compound & symmetry & system & functional & remark & result \\
\hline
Cu2 In2 Ni1 Pd1 Zr2 & No. 115 & - & PBEsol & - & density of electronic states g(E) within roughly 0.4 eV on either side of the Fermi level 0.439 states/eV per atom \\
Sr4MgZn3 & Pmm2 & - & r²SCAN+SOC & - & density of electronic states g(E) within roughly 0.4 eV on either side of the Fermi level 0.846 states/eV per atom \\
B3 Co1 Fe1 Ni1 & No. 8 & neutral B vacancy (VB) (site 4 of 6), 36 atoms/cell & r²SCAN & doubtful & density of electronic states g(E) within roughly 0.4 eV on either side of the Fermi level 0.441 states/eV per atom; near-E$_F$ spin polarization -10.50 %; net spin magnetization integrated over the cell 8.657 μB; highest spin moment of any atom 1.625 μB \\
Au1 Bi2 Y1 & No. 123 & substitutional Pb on the Bi site (PbBi), substitution level 1/16 & HSE06 & - & density of electronic states g(E) within roughly 0.4 eV on either side of the Fermi level 0.414 states/eV per atom \\
C15 NbCr2 & Fd-3m & - & vdW-DF-cx & - & density of electronic states g(E) within roughly 0.4 eV on either side of the Fermi level 1.158 states/eV per atom \\
Ti & No. 191 & - & HSE06 & - & density of electronic states g(E) within roughly 0.4 eV on either side of the Fermi level 0.633 states/eV per atom \\
Hf1 Mg2 Sc3 & No. 123 & substitutional Cu on the Mg site (CuMg), substitution level 1/8 & LDA & - & density of electronic states g(E) within roughly 0.4 eV on either side of the Fermi level 1.185 states/eV per atom \\
Ge1 La2 Rh3 & No. 194 & - & HISS & - & density of electronic states g(E) within roughly 0.4 eV on either side of the Fermi level 0.516 states/eV per atom \\
Zr3InB & Pm-3m & C substituting for B, 12.5% C & OFR2 & - & density of electronic states g(E) within roughly 0.4 eV on either side of the Fermi level 0.563 states/eV per atom \\
Ge6 Nb2 Ti1 & No. 21 & - & HSE06 & - & density of electronic states g(E) within roughly 0.4 eV on either side of the Fermi level 0.254 states/eV per atom \\
rock-salt TiC & Fm-3m & Cr substituting for Ti, 12.5% Cr & HSE06 & - & density of electronic states g(E) within roughly 0.4 eV on either side of the Fermi level 0.239 states/eV per atom; near-E$_F$ spin polarization 58.77 %; net spin magnetization integrated over the cell 2.286 μB; highest spin moment of any atom 2.257 μB \\
Ni4 Y1 Zn8 & No. 12 & - & HSE06 & - & density of electronic states g(E) within roughly 0.4 eV on either side of the Fermi level 0.384 states/eV per atom \\
MAX-phase Nb$_2$GaC & - & substitutional Ge on the C site (GeC), substitution level 1/8 & r²SCAN & - & density of electronic states g(E) within roughly 0.4 eV on either side of the Fermi level 0.439 states/eV per atom \\
Ir1 Mn1 Rh1 Ta1 & No. 119 & neutral Mn on the Rh site (MnRh), 32 atoms/cell & HSE06 & - & density of electronic states g(E) within roughly 0.4 eV on either side of the Fermi level 0.396 states/eV per atom; near-E$_F$ spin polarization -2.13 %; net spin magnetization integrated over the cell 3.568 μB; highest spin moment of any atom 4.194 μB \\
Sn1 Ti1 Zr1 & No. 129 & - & r²SCAN+rVV10+SOC & - & density of electronic states g(E) within roughly 0.4 eV on either side of the Fermi level 0.878 states/eV per atom \\
Ag2 Cu1 Se4 Sn1 & No. 82 & substitutional Au on the Cu site (AuCu), substitution level 1/4 & r²SCAN+rVV10 & - & density of electronic states g(E) within roughly 0.4 eV on either side of the Fermi level 0.533 states/eV per atom \\
Hf4 N8 Zr3 & No. 12 & substitutional Mo on the Zr site (MoZr) (site 2 of 2), substitution level 1/6 & PBEsol & - & density of electronic states g(E) within roughly 0.4 eV on either side of the Fermi level 0.260 states/eV per atom \\
D022 TiAl3 & I4/mmm & Cu substituting for Al (site 1 of 2), 1 in 27 & OFR2 & - & density of electronic states g(E) within roughly 0.4 eV on either side of the Fermi level 0.525 states/eV per atom \\
Au2 Mg3 Sc2 Zn1 & No. 115 & substitutional Ga on the Zn site (GaZn), substitution level 1/4 & PBEsol & - & density of electronic states g(E) within roughly 0.4 eV on either side of the Fermi level 0.468 states/eV per atom \\
Mo2 Ni1 Ti3 & No. 123 & substitutional Hf on the Mo site (HfMo), substitution level 1/8 & r²SCAN & - & density of electronic states g(E) within roughly 0.4 eV on either side of the Fermi level 1.054 states/eV per atom \\
ScPt2 & Fddd & - & optB88-vdW & - & density of electronic states g(E) within roughly 0.4 eV on either side of the Fermi level 0.349 states/eV per atom \\
Ga1 Hf2 Pt9 & No. 123 & - & PBEsol & - & density of electronic states g(E) within roughly 0.4 eV on either side of the Fermi level 0.371 states/eV per atom \\
In2 Se4 Sn1 Y1 & No. 10 & neutral Se on the Sn site (SeSn), 32 atoms/cell & WC & doubtful: the cell's symmetry or starting geometry may have kept it from a lower structure & density of electronic states g(E) within roughly 0.4 eV on either side of the Fermi level 0.260 states/eV per atom \\
C1 Hf2 Mg1 & No. 194 & substitutional Cd on the Mg site (CdMg), substitution level 1/8 & SOGGA & - & density of electronic states g(E) within roughly 0.4 eV on either side of the Fermi level 0.628 states/eV per atom \\
Au13Cu3 & Amm2 & neutral Au vacancy (site 6 of 7), 32-atom cell & HISS & - & density of electronic states g(E) within roughly 0.4 eV on either side of the Fermi level 0.213 states/eV per atom \\
CoGaSn & F-43m & Cu substituting for Ga, 1 in 8 & HISS & - & density of electronic states g(E) within roughly 0.4 eV on either side of the Fermi level 0.427 states/eV per atom \\
Ba1 Bi4 Br2 O6 & No. 139 & - & rVV10 & doubtful & density of electronic states g(E) within roughly 0.4 eV on either side of the Fermi level 0.215 states/eV per atom \\
As4 Ti1 Zr3 & No. 156 & neutral Zr vacancy (VZr) (site 2 of 3), 32 atoms/cell & optB86b-vdW & - & density of electronic states g(E) within roughly 0.4 eV on either side of the Fermi level 0.463 states/eV per atom \\
Pd3 Se2 Tl2 & No. 166 & substitutional P on the Se site (PSe), substitution level 1/8 & LAK & - & density of electronic states g(E) within roughly 0.4 eV on either side of the Fermi level 0.462 states/eV per atom \\
Mg5 Ni1 Pd4 & No. 123 & - & r²SCAN & - & density of electronic states g(E) within roughly 0.4 eV on either side of the Fermi level 0.335 states/eV per atom \\
Al4 Au5 Fe2 Rh1 & No. 139 & - & PBEsol & - & density of electronic states g(E) within roughly 0.4 eV on either side of the Fermi level 0.545 states/eV per atom; near-E$_F$ spin polarization -44.39 %; highest spin moment of any atom 2.845 μB \\
Pd1 Sr2 Zn5 & No. 11 & substitutional Cu on the Zn site (CuZn) (3-fold site), substitution level 1/20 & PBEsol & - & density of electronic states g(E) within roughly 0.4 eV on either side of the Fermi level 0.471 states/eV per atom \\